| compound | symmetry | system | functional | lowest optical phonon at the zone centre (negative if imaginary) [cm⁻¹] |
|---|---|---|---|---|
| Mn2SiTeO7 | Cm | - | PET-OMat-S (machine-learned potential) | 34.63 |
| α-SnO | P4/nmm | -0.75% biaxial strain in the (001) plane | PBE+D3 | 104.3 |
| InGaTe2 | P63mc | - | PBE+D3(BJ) | 18.53 |
| CsBaInP2 | P-4m2 | - | PET-OMAD-S (machine-learned potential) | -41.42 |
| BaAl2ZrO6 | Imm2 | - | SevenNet-0 (machine-learned potential) | -192.0 |
| Cd2Zn2S3Se | P3m1 | +3% biaxial strain in the (0001) plane, other dimensions held | PET-OMAD-S (machine-learned potential) | 33.94 |
| CoIrNi2Si4 | Pm | - | SevenNet-l3i5 (machine-learned potential) | 110.5 |
| InAl2As3 | P3m1 | +2.4% uniaxial strain along [0001] | PBE+D3(BJ) | 45.90 |
| PtS2 | P-3m1 | - | LDA | 294.4 |
| NbMo | Cmmm | +3% biaxial strain in the (100) plane | r²SCAN | 186.3 |
| GaSe | - | sheet, +1% uniaxial strain along a shortest lattice vector | PBE+D3 | 54.50 |
| ZnGeSi2O7 | C2 | on the lattice of ZnSnSi2O7 | PBEsol | -47.33 |